DFT results

| Compound | Space group | Theory | Result |
|---|---|---|---|
| hexagonal Mn$_4$AuGaN$_2$ | #187 | r2SCAN | formation energy -0.44 eV per atom |
| Ca3Mg9Zn2 | Immm | r2SCAN | unscreened plasma energy of free electrons 5.15 eV; least unscreened plasma energy over polarisations 4.49 eV; lowest plasmon 10.45 eV; plasmonic quality −ε1/ε2 at 633 nm 1.6; sunlight absorbed by an opaque piece 20 %; daylight through a 10 nm film 35 % |
| Tl3PbZn2F9 | P-3m1 | r2SCAN | mean Bader basin volume (Tl) 27.3 Å³; mean Bader basin volume (Pb) 20.6 Å³; mean Bader basin volume (Zn) 8.5 Å³; mean Bader basin volume (F) 13.9 Å³ |
| orthorhombic V$_3$P$_6$O$_{20}$ | #20 | HSE06 | calculated least direct gap 1.98 eV |
| Ti2RhGe2 | C2/m | r2SCAN | volume 15.8 Å³ per atom |
| cubic SnFeBa2O6 | Fm-3m, No. 225 | r2SCAN+U | sizes of spin moments (with spin-orbit coupling, Fe) 3.66 μB; net spin moment (with spin-orbit coupling) 4.00 μB per formula unit |
| tetragonal CsK$_2$OsO$_4$ | #119 | r2SCAN | mean Bader basin volume (Cs) 30.9 Å³; mean Bader basin volume (K) 20.7 Å³; mean Bader basin volume (Os) 21.1 Å³; mean Bader basin volume (O) 16.5 Å³ |
| monoclinic NiCuSi | #11 | r2SCAN | field gradient Vzz (Ni) 1.58 ×10²¹ V/m²; field gradient's asymmetry (Ni) 0.90; quadrupole coupling size (Ni) 6.17 MHz; highest NQR line (Ni) 3.47 MHz; field gradient Vzz (Cu) -2.77 ×10²¹ V/m²; field gradient's asymmetry (Cu) 0.04 |
| hexagonal Y$_3$In | #194 | r2SCAN | reflectance (450 nm) 42 %; reflectance (550 nm) 48 %; reflectance (633 nm) 52 %; reflectance (650 nm) 52 % |
| monoclinic Ca$_2$Mg(AsO$_4$)$_2$·2H$_2$O | #14 | r2SCAN | distance to the next valence band 0.00 eV |
| tetragonal Ni$_3$Rh$_4$Ge | #139 | r2SCAN | site moments (Rh) 0.69 μB; site moments (Ge) -0.04 μB |
| monoclinic TlGdSiSe$_4$ | #4 | HSE06 | calculated band gap 2.77 eV |
| tetragonal LuCu$_2$Si$_2$ | #139 | r2SCAN | field gradient Vzz (Lu) 3.45 ×10²¹ V/m²; field gradient's asymmetry (Lu) 0.00; quadrupole coupling size (Lu) 291 MHz; highest NQR line (Lu) 62.3 MHz; field gradient Vzz (Cu) -1.17 ×10²¹ V/m²; field gradient's asymmetry (Cu) 0.00 |
| tetragonal Ti$_2$VMn$_5$B$_2$ | #127 | r2SCAN | electrons per atom (filled shells, B 2p) 2.8; band centre from the Fermi level (filled shells, B 2p) -3.79 eV |
| orthorhombic Bi2ZnB2O7 (bismuth zinc oxyborate) | Pba2, #32 | r2SCAN | distance to the next valence band 0.00 eV |
| monoclinic Cs$_3$AsTe$_3$ | #12 | r2SCAN+rVV10 | volume 49.7 Å³ per atom |